Simulation summary

Q: What does r2SCAN shifted to the HSE06 gap give for LaHf2F11 in Ibam, no. 72?
A: The photon energy at which the direct absorption coefficient reaches 1 μm⁻¹ is 9.22 eV, the theoretical absorption onset energy minus bandgap is 0.21 eV, the photon energy at which the direct absorption coefficient reaches 10 μm⁻¹ is 9.46 eV, the 589 nm absorption coefficient due to k-conserving transitions is 0.00 per μm and the maximum theoretical PV efficiency for a 0.5-micrometer-thick absorber (direct absorption only) is 0.0 %.

Task: estimate the DFT-HSE06 result for PbMgSi2O6 in C2/c, no. 15.
Answer: theoretical lowest direct bandgap 5.16 eV, theoretical E_gap with SO coupling 4.80 eV and theoretical min. direct gap (incl. SOC) 4.80 eV

Q: What does DFT-r2SCAN give for Mg2Rh12P7 in P-6, no. 174?
A: The reflectivity for light of wavelength 450 nm is 52 %, the reflectivity for light of wavelength 550 nm is 48 %, the reflectivity for light of wavelength 633 nm is 50 % and the reflectivity for light of wavelength 650 nm is 51 %.

Task: estimate the DFT-r2SCAN result for Zr3SnC2 in P6_3/mmc, no. 194.
Answer: interband imaginary permittivity ε″ at 0.5 eV 31, interband imaginary permittivity ε″ at 0.75 eV 25, interband imaginary permittivity ε″ at 1 eV 24, interband imaginary permittivity ε″ at 1.25 eV 24, interband imaginary permittivity ε″ at 1.5 eV 24 and interband imaginary permittivity ε″ at 2 eV 18

Task: estimate the r2SCAN+rVV10 result for CuAu2SnTe4 in I-42m (remark: metallic, and in good metals electrons carry most of the heat).
Answer: ratio of bulk modulus to shear modulus 3.98, longitudinal acoustic velocity 3.21 km/s, transverse sound velocity 1.40 km/s, mean sound velocity vm 1.58 km/s, Debye temperature (ΘD) 151 K and minimum lattice thermal conductivity κ_min 0.35 W m⁻¹ K⁻¹

Q: What does r2SCAN+rVV10 give for Ba2LuInSe5 in Cmc21?
A: The electron DOS effective mass is 0.28 m0, the effective density of states in the conduction band at room temperature is 3.7e+18 per cm³, the energy separation between the two lowest conduction bands is 0.52 eV, the valence-band hole effective mass is 1.1 m0, the hole DOS effective mass is 1.3 m0 and the effective valence band density of states (300 K) is 3.8e+19 per cm³.

Q: What does r2SCAN+rVV10 shifted to the HSE06 gap give for FrKI2 in R-3m, no. 166?
A: The photon energy at which the direct absorption coefficient reaches 1 μm⁻¹ is 4.68 eV, the theoretical absorption onset energy minus bandgap is 0.03 eV, the photon energy at which the direct absorption coefficient reaches 10 μm⁻¹ is 5.47 eV, the 589 nm absorption coefficient due to k-conserving transitions is 0.00 per μm and the maximum theoretical PV efficiency for a 0.5-micrometer-thick absorber (direct absorption only) is 0.0 %.

Q: What does r2SCAN+rVV10 shifted to the HSE06 gap give for SrPb2S3 in Immm, no. 71?
A: The static refractive index n(0) is 2.98, the ion-clamped dielectric constant is 8.87, the real part of the complex refractive index at 589 nm is 3.56, the birefringence Δn at long wavelengths is 0.244, the birefringence at a wavelength of 589 nm is 0.715 and the photon energy at which the direct absorption coefficient reaches 1 μm⁻¹ is 2.15 eV.

Task: estimate the r2SCAN+U result for BaCrWO6 in C2, no. 5.
Answer: volume per atom 14.5 Å³/atom

Q: What does DFT-r2SCAN give for BaCa4Co2N4 in P4/ncc, no. 130?
A: The ratio of bulk modulus to shear modulus is 2.02, the longitudinal acoustic velocity is 5.60 km/s, the transverse sound velocity is 3.06 km/s, the mean sound velocity vm is 3.41 km/s, the Debye temperature (ΘD) is 381 K and the minimum lattice thermal conductivity κ_min is 0.92 W m⁻¹ K⁻¹.

Task: estimate the DFT-r2SCAN result for CaSc2SiN4 in Cmcm, no. 63.
Answer: theoretical band gap 1.49 eV

Task: estimate the r2SCAN+rVV10 result for SrSb2F12 in P-1, no. 2.
Answer: bulk modulus B 28 GPa

Q: What does DFT-r2SCAN give for Y4BSe3 in Cmmm (remark: metallic, and in good metals electrons carry most of the heat)?
A: The ratio of bulk modulus to shear modulus is 1.47, the longitudinal acoustic velocity is 5.31 km/s, the transverse sound velocity is 3.17 km/s, the mean sound velocity vm is 3.51 km/s, the Debye temperature (ΘD) is 367 K and the minimum lattice thermal conductivity κ_min is 0.80 W m⁻¹ K⁻¹.

Task: estimate the DFT-r2SCAN result for AgAu5In in C2/c, no. 15.
Answer: plasma frequency 6.12 eV, root mean square (RMS) electron velocity on the Fermi surface 9.46 ×10⁵ m/s, resistivity–mean free path product (ρλ) 13.1 ×10⁻¹⁶ Ω m², lowest Drude plasma frequency 5.70 eV, max. plasma freq. 6.46 eV and ρ × λ (best axis) 11.4 ×10⁻¹⁶ Ω m²

Q: What does r2SCAN+rVV10 give for BaCdBi2 in I4/mmm, no. 139?
A: The Vzz(Ba) is 1.21 ×10²¹ V/m², the electric field gradient asymmetry η at the barium nucleus is 0.00, the magnitude of e²qQ/h at the Ba site is 6.93 MHz, the highest ν_NQR(Ba) is 3.46 MHz, the Vzz(Cd) is -2.75 ×10²¹ V/m² and the electric field gradient asymmetry η at the cadmium nucleus is 0.00.

Task: estimate the DFT-r2SCAN result for Hf4CO in P2_1/c, no. 14.
Answer: Vzz(C) 0.67 ×10²¹ V/m², electric field gradient asymmetry η at the carbon nucleus 0.49, Vzz(O) 0.48 ×10²¹ V/m², electric field gradient asymmetry η at the oxygen nucleus 0.77, magnitude of e²qQ/h at the O site 0.296 MHz and highest ν_NQR(O) 0.081 MHz